Task: estimate the PBEsol result for Al2Zr2O7 in C2/m (at 8 GPa).
Answer: mean electron effective mass 1.00 electron masses

Q: What does PBE give for Y4MgZnSe8 in F-43m (under 2 GPa pressure)?
A: The mean electron effective mass is 0.23 electron masses.

Q: What does GLLB-SC give for SnSi5Ge6 in P-4m2 (+3.38% shear strain between [110] and [001]) (remark: doubtful)?
A: The mean electron effective mass is 0.30 electron masses.

Task: estimate the PBEsol result for Pb3Si3N8 in R3 (remark: doubtful: the gap is so narrow that the bands may be inverted).
Answer: mean electron effective mass 0.13 electron masses

Q: What does PBE give for SrAl2ZrO6 in P4/mmm?
A: The mean electron effective mass is 0.63 electron masses.

Task: estimate the GLLB-SC result for Ca3P2 in P-3m1 (+2% uniaxial strain parallel to [11-20]).
Answer: mean electron effective mass 0.52 electron masses

Task: estimate the GLLB-SC result for ZrGeSi2O8 in C2/m (+2.4% biaxial strain in the (001) plane, other dimensions held).
Answer: mean electron effective mass 0.45 electron masses

Task: estimate the GFN1-xTB (tight binding) result for B4N3P in Amm2 (remark: doubtful: the gap is so narrow that the bands may be inverted).
Answer: mean electron effective mass 0.79 electron masses

Task: estimate the PBEsol result for K2BaGeO4 in I-4 (at 3 GPa).
Answer: mean electron effective mass 0.42 electron masses

Q: What does PBEsol give for YAlN2 in R-3m?
A: The mean electron effective mass is 0.31 electron masses.

Task: estimate the r2SCAN result for Pb5STe4 in I4/mmm (+2% biaxial strain in the (001) plane).
Answer: mean electron effective mass 0.24 electron masses

Task: estimate the PBE result for LaSc2F9 in Cmmm (remark: doubtful).
Answer: mean electron effective mass 2.95 electron masses